DFT results

r2SCAN+DMFT on the frontier bands at 600 K, paramagnetic run on dititanium trioxide (space group Pbcn), bands: r2scan, kelvin: 600 finished: long-lived local moment along one axis from paramagnetic DMFT on the frontier bands = 1 Bohr magnetons
r2SCAN run on Pb2Sb2O7 (space group I41md) finished: net spin moment = 0.0 μB per atom